3R-NbSe2 in R3m, #160, -3% biaxial strain in the (0001) plane; AM05; density of states within about 0.2 eV of the Fermi level 0.808 states/eV per atom; mean Fermi velocity 2.686 10⁵ m/s